Calculated properties

PBEsol predicts that the Cd_In defect (site 3 of 3) in InAlN2 in No. 156 (11.1% Cd) has a unit cell dimension a of 3.304 Å, a lattice parameter c of 16.33 Å, an average distance from the dopant site to its 4 nearest neighbors of 2.190 Å and a volume change per atom of -0.377 %.